Calculated properties

PET-MAD-S 1.6 (machine-learned potential) run on TaNb3Mo2C3 (P3m1) (remark: without LO-TO splitting) finished: highest zone-center phonon = 598 cm⁻¹